According to PBEsol, the (100) face of Ni5 Ta1 (space group Cmmm, No. 65) (3.6 Å film) has a work function of 4.8 eV.
At the PBEsol level, the (110) face of P1 S4 Sb1 (space group C2221, No. 20) (5.4 Å film) shows an IP of 5.8 eV.
According to r2SCAN, Hf1 Sc1 Ti6 (space group Amm2, No. 38) has a density of 5.671 g/cm³, a mean NN distance of 2.917 Å, a lattice parameter along the a axis of 4.722 Å, a b-axis length of 6.051 Å, a length of lattice vector c of 10.47 Å and an average distance d_avg from Ti to the 12 nearest atoms of 2.977 Å.
At the HSE03 level, the (100) face of Rh2 Sc1 Si2 (space group I4/mmm, No. 139) (7.9 Å film) (remark: doubtful: it includes the strain energy of another functional's geometry) shows a γ_surf of 2.1 J/m².
At the HSE06+D3(BJ) level, a free-standing 2D crystal of Cl1 Cu1 Se2 (space group P21/c, No. 14) (3 layers) shows an IP of 6.4 eV.
At the PBEsol level, a neutral Ta vacancy in BaTa2O6 (space group P4/mmm) (36-atom cell) shows a net spin magnetisation per cell of 5 Bohr magnetons and a max. atomic spin moment ms of 0.929 Bohr magnetons.
At the LDA level, Hf1 Si2 Ta1 W2 (space group Fmm2, No. 42) shows a D(E) averaged from about 0.4 eV below to about 0.4 eV above EF of 0.676 states/eV per atom.
According to r2SCAN, a (010) film of Zr2PtGe (about 8 Å thick (on the ordered crystal's own axes)) has a D(E) averaged from about 0.2 eV below to about 0.2 eV above EF of 0.701 states/eV per atom.
According to r2SCAN, the (100) face of Cd1 Mg1 Te5 Zn3 (space group Imm2, No. 44) (8.8 Å film) has an IP of 5.5 eV.
At the HSE06 level, lanthanum at the yttrium position in M-type YTaO4 (25% La) shows a lattice parameter along the a axis of 7.037 Å, a b-axis length of 11.08 Å, a length of lattice vector c of 5.076 Å, an average distance from the dopant site to its 8 nearest neighbors of 2.459 Å and a relative change in mean atomic volume of 3.146 %.
At the WC level, tin at the sulfur position (site 8 of 8) in S1 Zn1 (space group P3m1, No. 156) (4.17% Sn) (remark: doubtful) shows a net spin magnetisation per cell of 0.117 Bohr magnetons and a max. atomic spin moment ms of 0.054 Bohr magnetons.
At the LDA level, S1 Te3 W2 (space group Cm, No. 8) (remark: doubtful: it includes the strain energy of another functional's geometry) shows an enthalpy of mixing ΔH_mix from the P63/mmc end members WS2 and WTe2 of 28.48 meV per atom.
According to MACE-MPA-0 (machine-learned potential), Mn1 Ti7 V4 Zr4 (space group I4mm, No. 107) has an isotropic shear modulus μ (Hill approximation) of 33.12 GPa, a polycrystalline Young's modulus (Hill) of 89.60 GPa, a maximum phonon frequency at Γ (simulation cell) of 216.8 cm-1, a Hill-averaged Poisson ratio of 0.353, a speed of sound (longitudinal, polycrystalline) of 5.019 km/s and a S-wave velocity of the polycrystalline material of 2.393 km/s.
At the r2SCAN level, ScPtSn (space group F-43m) shows a D(E) averaged from about 0.2 eV below to about 0.2 eV above EF of 0.833 states/eV per atom and a mean Fermi speed of 3.859 10⁵ m/s.
At the PBEsol level, the (100) face of Au2 Ga1 La1 Zn1 (space group I-4m2, No. 119) (8.6 Å film) shows a work function of 3.8 eV.
According to PBEsol, palladium at the nickel position in Cl1 H1 Ni1 O1 (space group Cm, No. 8) (1 in 9) has a net spin magnetisation per cell of 14 Bohr magnetons and a max. atomic spin moment ms of 1.523 Bohr magnetons.